Simulation summary

CdMnBr$_4$ (cadmium manganese bromide) (space group R$\bar{3}$m) | PBEsol+DMFT | maximum long-time d-shell magnetic moment in the paramagnetic phase 4.877 μB | largest instantaneous d-shell magnetic moment 4.889 μB
Bi$_3$Te$_2$S (space group P$\bar{3}$m1), vanadium dopant on a bismuth site (next to 3 S), on 1 of 18 sublattice sites | PBEsol+DMFT | maximum long-time d-shell magnetic moment in the paramagnetic phase 3.029 μB | largest instantaneous d-shell magnetic moment 3.230 μB
intermetallic LaRh$_2$Pt$_3$ (space group Cmmm) | PBEsol+DMFT | maximum long-time d-shell magnetic moment in the paramagnetic phase 0.117 μB | largest instantaneous d-shell magnetic moment 1.270 μB | quasiparticle mass enhancement factor m*/m$_b$ 1.119
Mo4CoGaSe2S6 (space group R3m) | PBEsol+DMFT | maximum long-time d-shell magnetic moment in the paramagnetic phase 1.518 μB | largest instantaneous d-shell magnetic moment 1.819 μB
intermetallic Mo$_2$CrMn$_3$ (space group R$\bar{3}$m) | PBEsol+DMFT | maximum long-time d-shell magnetic moment in the paramagnetic phase 0.483 μB | largest instantaneous d-shell magnetic moment 2.053 μB
PdTeI2 (space group P21/m) | PBEsol+DMFT | maximum long-time d-shell magnetic moment in the paramagnetic phase 0.015 μB | largest instantaneous d-shell magnetic moment 0.713 μB | quasiparticle mass enhancement factor m*/m$_b$ 1.011
MnAsSe$_4$ (space group C2/m), two-dimensional (2D) nanosheet, number of layers: 1 | PBEsol+DMFT | maximum long-time d-shell magnetic moment in the paramagnetic phase 2.858 μB | largest instantaneous d-shell magnetic moment 3.162 μB
intermetallic Co$_6$Ni$_3$Cu (space group Amm2), (0 1 0) surface, 12.3 Å thick | PBEsol+DMFT | maximum long-time d-shell magnetic moment in the paramagnetic phase 1.668 μB | largest instantaneous d-shell magnetic moment 1.894 μB | quasiparticle mass enhancement factor m*/m$_b$ 3.088